Simulation summary

[HSE06] tetraindium triselenide (In4Se3) (Pnnm), missing indium atom, Wyckoff position 4g (0.1, 0.43, 0): transition level above valence band (0/-1) = 0.00 eV, transition level below conduction band (0/-1) = 0.60 eV
[r2SCAN+rVV10 with HSE06 band edges] Bi2TeS2 (R3m), tellurium-on-bismuth antisite, at (0, 0, 0), Wyckoff 3a: transition level above valence band (+1/0) = 1.15 eV, transition level below conduction band (+1/0) = 0.00 eV
[r2SCAN with HSE06 band edges] In4Bi2S9 (P-3c1), native indium interstitial (remark: further charges may be stable): transition level above valence band (+3/+1) = 1.42 eV, transition level below conduction band (+3/+1) = 0.53 eV
[r2SCAN] α-germanium, lithium interstitial complexed with substitutional carbon (remark: the host may rearrange around C_Ge–Li_i(-1); at or just beyond a band edge in HSE06): transition level above valence band (+1/-1) = 0.67 eV
[DD-RSH-CAM] Ag2GeO3 (P212121), V on Ge's site: transition level above valence band (+1/0) = 2.02 eV, transition level below conduction band (+1/0) = 0.09 eV
[r2SCAN with HSE06 band edges] Zn3WN4 (Pmn21), Zn on W's site: transition level above valence band (+2/+1) = 1.51 eV, transition level below conduction band (+2/+1) = 2.33 eV, transition level above valence band (-2/-3) = 2.34 eV, transition level below conduction band (-2/-3) = 1.51 eV, transition level above valence band (-3/-4) = 2.88 eV, transition level below conduction band (-3/-4) = 0.97 eV
[r2SCAN with HSE06 band edges] indium gallium zinc oxide (ZnInGaO4) (Cmcm), substitutional aluminum impurity at the zinc site: transition level above valence band (+1/0) = 2.72 eV, transition level below conduction band (+1/0) = 0.02 eV
[HSE06] indium(III) telluride (In2Te3) (I4_1md), missing indium atom (remark: further charges may be stable): transition level above valence band (+1/-1) = 0.84 eV, transition level below conduction band (+1/-1) = 1.07 eV, transition level above valence band (-1/-3) = 1.47 eV, transition level below conduction band (-1/-3) = 0.45 eV